tetragonal MgCu2GeTe4 (space group I-42m, No. 121), (001) plane strained biaxially by +3% by PBEsol+D3(BJ) -> mean atomic volume 27.3 Å^3/atom
MgCdGe2As4 (space group I-4), -1% uniaxial strain along [100] by HSE06 (remark: without LO-TO splitting) -> highest Γ-point phonon frequency 297 1/cm
CdIn2SiO6 (space group R-3) by PET-OMAD-S (machine-learned potential) -> mean atomic volume 11.4 Å^3/atom
K2TlTaSe4 (space group I-42m), -1.2% biaxial strain in the (001) plane by r2SCAN+D3(BJ)+SOC -> ΔE vs. the undeformed cell 1.346 meV atom⁻¹, average in-plane normal stress (+ tensile, − compressive) -0.596 GPa
monoclinic ordered Mg0.6Cd0.4 (space group C2/m, No. 12) by PET-MAD-S 1.6 (machine-learned potential) -> mean atomic volume 22.4 Å^3/atom
orthorhombic calcium peroxide (space group Cmcm, No. 63), (001) plane strained biaxially by -1.5% by HSE06 -> maximum first-shell Ca–neighbour separation r_max 2.429 Å, strain along the (001) plane normal 0.685 %
In2ZrCl6 (space group P-3m1) by rVV10 -> bulk modulus B 22 GPa
trigonal lanthanum yttrium oxide (space group P3m1, No. 156), (0001) in-plane biaxial strain of -2.25%, no out-of-plane cell relaxation by r2SCAN -> mean NN distance 2.302 Å, shortest O nearest-neighbour distance 2.199 Å, maximum first-shell O–neighbour separation r_max 3.108 Å
orthorhombic TaW5 (space group Cmmm, No. 65) by PBEsol -> E_f -0.07 eV atom⁻¹
tetragonal Cs2BiOF5 (space group I4mm, No. 107) by PBEsol -> static dielectric constant ε0 7.0
hexagonal MgY2B6 (space group P6/mmm, No. 191) by LDA -> calculated band gap 0.00 eV
chalcopyrite cadmium germanium phosphide (space group I-42d, No. 122), (001) plane strained biaxially by -1% by HSE06 -> calculated smallest direct gap 1.759 eV, ΔE vs. the undeformed cell 1.478 meV atom⁻¹, average in-plane normal stress (+ tensile, − compressive) -1.066 GPa; vs measured: unstrained CdGeP2 (I-42d): band gap 1.8 eV